DFT results

| crystal | case | method | remark | result |
|---|---|---|---|---|
| the reaction Ru(dmbd)(CO)3* → Ru(dmbd)(CO)2* + CO* on Ru(0001) precovered with 3.8 NH per nm² | 1.59 nm² cell, dmbd: 2,3-dimethylbutadiene | r2SCAN+rVV10//rev-vdW-DF2 | the same calculation in rev-vdW-DF2 missed its lab check on clean surfaces' barriers | transition-state energy relative to the adsorbed reactant 0.29 eV; E<sub>a</sub>,app (from the gas-phase reactant) -3.43 eV |
| breakdown of CHCCHCC already adsorbed on molybdenum (110) into CHCCH* and C2* | - | rev-vdW-DF2 | this method missed its lab check; the barrier may be too low, as DFT didn't follow the whole path | transition-state energy relative to the adsorbed reactant 0.92 eV |
| Cl atom transfer from adsorbed Si2Cl6 to the Si-terminated (112) surface of tetragonal MoSi2, leaving SiCl2SiCl3* | - | rev-vdW-DF2 | this method missed its lab check; the saddle is mainly another motion than the bond's breaking | transition-state energy relative to the adsorbed reactant 0.31 eV; E<sub>a</sub>,app (from the gas-phase reactant) -0.27 eV |
| reaction C2H2* → 2 CH* on Mo/N-terminated β-Mo2N(001) | - | r2SCAN+rVV10//rev-vdW-DF2 | the same calculation in rev-vdW-DF2 missed its lab check | transition-state energy relative to the adsorbed reactant 1.62 eV; E<sub>a</sub>,app (from the gas-phase reactant) -1.32 eV |
| the reaction Ta((CH3)3CN)(NH2)* → Ta((CH3)3CNH)(NH)* on N-terminated ε-TaN(10-11) | - | RPBE//rev-vdW-DF2 | - | transition-state energy relative to the adsorbed reactant 2.11 eV |
| the reaction CH3CHOH* → CH3CHO* + H* on Ir(111) | - | RPBE//rev-vdW-DF2 | - | transition-state energy relative to the adsorbed reactant 0.75 eV |
| the reaction Cu(Me-amd)* → Cu(CH3NC(CH3)NCH2)* + H* on Al-terminated θ-CuAl2(001) | Me-amd: N,N'-dimethylacetamidinate | r2SCAN+rVV10//rev-vdW-DF2 | the same calculation in rev-vdW-DF2 missed its lab check; the surface itself rearranges | transition-state energy relative to the adsorbed reactant 0.56 eV; E<sub>a</sub>,app (from the gas-phase reactant) -4.27 eV |
| the reaction CH3CNCH3* → CH3NCCH2* + H* on Si-terminated MnP-type RhSi(011) (axes b < a < c) | - | RPBE//rev-vdW-DF2 | - | transition-state energy relative to the adsorbed reactant 1.29 eV |
| the reaction Ti(NH)I2* → TiI2* + NH* on N/Ti-terminated TiN(100) | - | RPBE//rev-vdW-DF2 | the saddle has no imaginary mode on a rigid slab | transition-state energy relative to the adsorbed reactant 2.41 eV |
| the reaction CH2CNC* → CH2C* + CN* on Co(0001) | - | r2SCAN+rVV10//rev-vdW-DF2 | the same calculation in rev-vdW-DF2 missed its lab check | transition-state energy relative to the adsorbed reactant 0.19 eV |
| elementary step SiClOCH(CH<sub>3</sub>)<sub>2</sub>* + * → SiOCH(CH<sub>3</sub>)<sub>2</sub>* + Cl* on C54-TiSi<sub>2</sub>(111) with Si termination | - | rev-vdW-DF2 | this method missed its lab check | transition-state energy relative to the adsorbed reactant 0.56 eV |
| the reaction CH2CC* → CHCC* + H* on Al-terminated Al3Ta(110) | - | RPBE//rev-vdW-DF2 | - | transition-state energy relative to the adsorbed reactant 1.21 eV |